With GGA-PBE, we obtain for NbW6 (Fmmm) (-1% uniaxial deformation along [001]) a density of states within about 0.2 eV of the Fermi level of 0.404 states/eV per atom, an energy relative to the unstrained cell of 1.835 meV/atom and a uniaxial stress, positive in tension of -3.500 GPa.
Calculations on AuAg4 (R-3m) with GGA-PBEsol yield a density of states within about 0.2 eV of the Fermi level of 0.258 states/eV per atom.
When MnSb (P63/mmc) is measured, the ordered moment is 3.3 μB (powder, for Mn, 293 K, form factor extrapolated to H = 0, neutron diffraction). With GGA-PBE, we obtain for NiAs-type MnSb (P63/mmc) a density of states within about 0.2 eV of the Fermi level of 0.602 states/eV per atom, a spin polarisation near the Fermi level of -6.50 % and a largest spin moment on one atom of 3.234 μB.
Calculations on PbGe7 (P3m1) with LDA yield a density of states within about 0.2 eV of the Fermi level of 0.130 states/eV per atom.
Calculations on Sn3Bi2 (Pn-3m) (+1.5% uniaxial deformation along [111]) with GGA-PBEsol (remark: doubtful: the k-mesh, or the interpolation on it, may be too coarse) yield a density of states within about 0.2 eV of the Fermi level of 0.360 states/eV per atom.
Calculations on RuSi2 (Fm-3m) (at the lattice parameters of CoSi2) with RPBE+SOC yield a density of states within about 0.2 eV of the Fermi level of 0.587 states/eV per atom and a mean Fermi velocity of 6.367 10⁵ m/s.
Calculations on PbSrHfNbO6 (F-43m) ((001) in-plane biaxial strain of -1%) with GGA-PBEsol yield a density of states within about 0.2 eV of the Fermi level of 0.328 states/eV per atom, an energy relative to the unstrained cell of 3.761 meV/atom and a mean in-plane stress, positive in tension of -4.302 GPa.
With GGA-PBE, we obtain for HgZn2PAs (P4mm) a density of states within about 0.2 eV of the Fermi level of 0.347 states/eV per atom.